Computed values

When Re diffusing by the vacancy mechanism in NbB2 (space group P6/mmm) (substituting for Nb, as a complex with a vacant Nb site) is calculated with r2SCAN meta-GGA, the Bader charge of Re (in the lowest state) is 0.59 e, the magnetic moment of Re (in the lowest state) is 0 μB, the relaxation volume (in the lowest state) is -6.3 Å³ and the shortest Re-B distance (in the lowest state) is 2.25 Å.
When the Re_{Al} defect in Ni2Al3 (space group P-3m1) (most favorable crystallographically distinct site) is calculated with r2SCAN meta-GGA, the Bader charge of Re is -0.70 e, the magnetic moment of Re is 0.4 μB, the relaxation volume is 1.3 Å³, the shortest Re-Ni distance is 2.41 Å and the shortest Re-Al distance is 2.72 Å.
We ran r2SCAN meta-GGA on Re diffusing by the vacancy mechanism in RuTi (space group Pm-3m) (substituting for Ti, as a complex with a vacant Ti site) and found that its Bader charge of Re (in the lowest state) is -0.02 e, its magnetic moment of Re (in the lowest state) is 0 μB, its relaxation volume (in the lowest state) is -7.1 Å³, its shortest Re-Ru distance (in the lowest state) is 2.59 Å and its shortest Re-Ti distance (in the lowest state) is 3.05 Å.
We ran r2SCAN meta-GGA on Re interstitial in a-Ni60Nb40 (geometry-optimized from the largest cavities, site average) (remark: a learned potential made the glass) and found that its Bader charge of Re (at the easiest hop's saddle) is -0.52 e, its Bader volume of Re (at the easiest hop's saddle) is 18.3 Å³, its magnetic moment of Re (at the easiest hop's saddle) is 0 μB and its distance from Re to its nearest atom (at the easiest hop's saddle) is 2.39 Å.
When single Re atom on suspended single-layer GaS with one V_S in the top face (as-landed position, atom supplied from below) is calculated with r2SCAN+rVV10, the Bader charge of Re is 0.60 e, the Hirshfeld moment of Re is 5.13 μB, the net spin moment is 5 μB and the shortest Re-S distance is 2.66 Å.
We ran r2SCAN meta-GGA on Re on Al's site in Ti2AlN (space group P63/mmc) and found that its Bader charge of Re is -2.86 e, its magnetic moment of Re is 0 μB, its relaxation volume is -2.0 Å³, its shortest Re-Ti distance is 2.79 Å and its shortest Re-Al distance is 2.91 Å.